Crystal  Symmetry  Case  Functional  Remark  Hole effective mass (harmonic mean over directions) [m_0]
GaAlO3  R3  -  PBEsol  -  1.678
ordered AlTe0.5Se0.5  R3m  -  RPBE  -  0.361
BeCd2S2Se  P3m1  -  PBEsol  -  0.300
calcite-type ZnCO3  -  pressurized to 5 GPa  optB88-vdW  -  1.675
ordered K0.5Na0.5NbO3  R3  -  r2SCAN  doubtful  1.853
Sr2GaSbO6  Fm-3m  -  r2SCAN  doubtful  0.989
Ti2N2O  Cmc21  ε_biax = +1.5% in the (010) plane  PBE  doubtful  1.813
ordered AlAs0.125P0.125Sb0.75  Amm2  +3.6% [001]/[100] shear strain  LDA  doubtful  0.343
alpha-LiBO2  -  ε_biax = -1.5% in the (001) plane  r2SCAN  -  2.018
SnAl2HfO6  R3  -  vdW-DF-cx  -  1.284
PbSiC2  P3m1  in the unit cell of SnSiC2  PBE  -  0.417
ordered MgGe0.5Si0.5N2  Pc  -  r2SCAN  -  1.665